{"formula": "orthorhombic lithium nickel iron oxide (Li3Ni2Fe3O8)", "sg": "Immm", "xc": "r2SCAN+U", "mean atomic volume [Å3/atom]": 8.8}
{"formula": "rhombohedral niobium ruthenium phosphide (Nb2RuP3)", "sg": "R32", "xc": "r2SCAN", "mean atomic volume [Å3/atom]": 15.2}
{"formula": "orthorhombic Fe4SiO5(PO4)F", "sg": "Pmn21", "xc": "r2SCAN+U", "mean atomic volume [Å3/atom]": 11.4}
{"formula": "Fe7Al", "sg": "Im-3m", "xc": "PBE", "mean atomic volume [Å3/atom]": 11.8}